r2SCAN predicts that PtRhHf in P6₃/mmc has an elastic constant (C11) of 323 GPa, an elastic constant (C12) of 218 GPa, an elastic constant (C13) of 130 GPa, an elastic constant (C33) of 387 GPa and an elastic constant (C44) of 18.3 GPa.
r2SCAN gives palladium(II) selenide in P4₂/m an elastic constant (C11) of 146 GPa, an elastic constant (C12) of 80.3 GPa, an elastic constant (C13) of 79.5 GPa, an elastic constant (C33) of 163 GPa, an elastic constant (C44) of 16.2 GPa and an elastic constant (C66) of 31.2 GPa.
r2SCAN predicts that RhScSi₂ in Pnma has an elastic constant (C11) of 298 GPa, an elastic constant (C12) of 96.4 GPa, an elastic constant (C13) of 54.8 GPa, an elastic constant (C22) of 261 GPa, an elastic constant (C23) of 85.0 GPa and an elastic constant (C33) of 317 GPa.
r2SCAN predicts that BiAgZr₆ in Fmmm has an elastic constant (C11) of 137 GPa, an elastic constant (C12) of 82.3 GPa, an elastic constant (C13) of 67.8 GPa, an elastic constant (C22) of 127 GPa, an elastic constant (C23) of 93.6 GPa and an elastic constant (C33) of 123 GPa.